formula, case, theory, remark, "excess energy per surface area (mean of both faces, relative to the crystal and free HCl at 0 K) [J/m²]", energy relative to the bulk monoclinic (P21/c) phase and free HCl at 0 K [meV per cation], "energy change from the bare film (per HCl taken up, negative if favorable) [eV]"
unsupported 8-cation-layer (101) slab cleaved from ferroelectric o-ZrO2 (Pca21), "polar axis ∥ c, HCl coverage of 1 per 37 Å² cell on each face, face signs from as-cut P", r2SCAN+rVV10, "not checked against measurements; the film left that phase as it relaxed, and what it became depends on the search", 0.829, 274.5, -3.042